Calculated properties

We ran ωB97M-V/SMD//B3LYP-D4 with no outer waters on the complexation equilibrium [CrF(H₂O)₅]²⁺ + F⁻ ⇌ [CrF₂(H₂O)₄]⁺ + H₂O in water (remark: this method missed its lab check; the method's mean absolute error on like measurements is 8.1 log units) and found that its log₁₀ K_bind (25 °C) is 21.1 and its ΔrG° at 25 °C is -120.6 kJ mol⁻¹.
When the aqueous equilibrium [Ga(H2O)6]³⁺ + C6H5O7³⁻ ⇌ [Ga(C6H5O7)(H2O)3] + 3 H2O (ligand, in any protonation state: citrate) is calculated with PBE0-D3(BJ)/SMD//B3LYP-D4 with no outer waters (remark: the same calculation in ωB97M-V/SMD missed its lab check; the method's mean absolute error on like measurements is 8.8 log units), the log₁₀ K_bind (25 °C) is 37.3.
When the binding of C₃H₂O₄²⁻ to [Zn(C₃H₂O₄)(H₂O)₄] in water to give [Zn(C₃H₂O₄)₂(H₂O)]²⁻ and 3 H₂O (ligand, in any protonation state: malonate) is calculated with ωB97M-V/SMD//B3LYP-D4 with 12 explicit outer waters (remark: this method missed its lab check; the method's mean absolute error on like measurements is 1.8 log units), the log₁₀ K_bind (25 °C) is 1.6 and the ΔrG° at 25 °C is -8.9 kJ mol⁻¹.
When the ligand exchange [Cu(H₂O)₄]⁺ + C₃H₃NS → [Cu(C₃H₃NS)(H₂O)₃]⁺ + H₂O in water (ligand, in any protonation state: thiazole) is calculated with ωB97M-V/C-PCM//B3LYP-D4 with no outer waters (remark: the same calculation in ωB97M-V/SMD missed its lab check), the log₁₀ K_bind (25 °C) is 3.6.
We ran ωB97M-V/SMD//B3LYP-D4 with 12 explicit outer waters on [La(H₂O)₉]^3+ + HPO₄^2- = [La(HPO₄)(H₂O)₇]^+ + 2 H₂O (aqueous) (ligand, in any protonation state: phosphate) (remark: this method missed its lab check; the method's mean absolute error on like measurements is 1.8 log units) and found that its log₁₀ K_bind (25 °C) is 4.5 and its ΔrG° at 25 °C is -25.7 kJ mol⁻¹.
We ran ωB97M-V/C-PCM//B3LYP-D4 with no outer waters on the aqueous complexation reaction [In(NH₃)₅(H₂O)]3+ + NH₃ = [In(NH₃)₆]3+ + H₂O (remark: the same calculation in ωB97M-V/SMD missed its lab check) and found that its log₁₀ K_bind (25 °C) is 5.1.
We ran r2SCAN-D4/SMD//B3LYP-D4 with no outer waters on the binding of C₃H₂O₄²⁻ to [Cu(C₃H₂O₄)(H₂O)₃] in water to give [Cu(C₃H₂O₄)₂(H₂O)]²⁻ and 2 H₂O (ligand, in any protonation state: malonate) (remark: the same calculation in ωB97M-V/SMD missed its lab check; the method's mean absolute error on like measurements is 8.8 log units) and found that its log₁₀ K_bind (25 °C) is 13.4.
We ran r2SCAN-D4/SMD//B3LYP-D4 with no outer waters on the aqueous equilibrium [PtCl5(H2O)]⁻ + Cl⁻ ⇌ [PtCl6]²⁻ + H2O (remark: the same calculation in ωB97M-V/SMD missed its lab check; the method's mean absolute error on like measurements is 8.8 log units) and found that its log₁₀ K_bind (25 °C) is 9.0.
When the aqueous equilibrium [GaCl5]²⁻ + Cl⁻ ⇌ [GaCl6]³⁻ is calculated with PBE0-D3(BJ)/SMD//B3LYP-D4 with no outer waters (remark: the same calculation in ωB97M-V/SMD missed its lab check; the method's mean absolute error on like measurements is 8.8 log units), the log₁₀ K_bind (25 °C) is -10.4.
When [Cd(H₂O)₇]²⁺ + H₂PO₄⁻ = [Cd(H₂PO₄)(H₂O)₅]⁺ + 2 H₂O (aqueous) (ligand, in any protonation state: phosphate) is calculated with ωB97M-V/C-PCM//B3LYP-D4 with no outer waters (remark: the same calculation in ωB97M-V/SMD missed its lab check), the log₁₀ K_bind (25 °C) is 8.5.
When the aqueous equilibrium [Ir(H2O)6]³⁺ + Cl⁻ ⇌ [IrCl(H2O)5]²⁺ + H2O is calculated with PBE0-D3(BJ)/SMD//B3LYP-D4 with no outer waters (remark: the same calculation in ωB97M-V/SMD missed its lab check; the method's mean absolute error on like measurements is 8.8 log units; a structure keeps a stray imaginary mode), the log₁₀ K_bind (25 °C) is 17.4.
We ran ωB97M-V/C-PCM//B3LYP-D4 with no outer waters on the aqueous equilibrium [Cu(CN)2(H2O)2]⁻ + CN⁻ ⇌ [Cu(CN)3]²⁻ + 2 H2O (ligand, in any protonation state: cyanide) (remark: the same calculation in ωB97M-V/SMD missed its lab check) and found that its log₁₀ K_bind (25 °C) is 7.7.
We ran PBE0-D3(BJ)/SMD//B3LYP-D4 with 12 explicit outer waters on F⁻ coordination to aqueous [ScF₄(H₂O)₂]⁻ that releases H₂O and forms [ScF₅(H₂O)]²⁻ (remark: the same calculation in ωB97M-V/SMD missed its lab check; the method's mean absolute error on like measurements is 2.2 log units) and found that its log₁₀ K_bind (25 °C) is 1.7.
We ran LC-ωPBE-D3(BJ)/SMD//B3LYP-D4 with no outer waters on the aqueous complexation reaction [Ga(H₂O)₆]3+ + CH₅N = [Ga(CH₅N)(H₂O)₅]3+ + H₂O (ligand, in any protonation state: methylamine) (remark: the same calculation in ωB97M-V/SMD missed its lab check; the method's mean absolute error on like measurements is 8.8 log units) and found that its log₁₀ K_bind (25 °C) is 7.7.
When the aqueous-phase ligand exchange [La(HO₂)₂(H₂O)₅]⁺ + HO₂⁻ → [La(HO₂)₃(H₂O)₃] + 2 H₂O (ligand, in any protonation state: peroxide) is calculated with ωB97M-V/SMD//B3LYP-D4 with no outer waters (remark: this method missed its lab check; the method's mean absolute error on like measurements is 8.1 log units), the log₁₀ K_bind (25 °C) is 8.6 and the ΔrG° at 25 °C is -49.3 kJ mol⁻¹.
We ran LC-ωPBE-D3(BJ)/SMD//B3LYP-D4 with no outer waters on the aqueous equilibrium [Fe(H2O)6]³⁺ + C2H4N4 ⇌ [Fe(C2H5N4)(OH)(H2O)4]³⁺ + H2O (ligand, in any protonation state: 3-amino-1,2,4-triazole) (remark: the same calculation in ωB97M-V/SMD missed its lab check; the method's mean absolute error on like measurements is 8.8 log units) and found that its log₁₀ K_bind (25 °C) is 7.9.